Computed values

1. trigonal Mg4BC (space group No. 164), P-3m1 configuration, 100% heteroatomic pairs: PET-OMat-S (machine-learned potential) ΔE_f 0.08 eV atom⁻¹
2. monoclinic AlGaIn4As6 (space group No. 8), -1.6% (001) biaxial strain: PET-MAD-S 1.6+D3(BJ) (machine-learned potential) strain-induced change in total energy 5.061 meV/atom, average in-plane normal stress (+ tensile, − compressive) -1.992 GPa
3. cubic Pd7Ir (space group No. 225): GFN1-xTB (tight binding) volume per atom 15.6 Å3/atom
4. cubic SnPd4U (space group No. 216): DFT-HSE06 calculated energy band gap 0.00 eV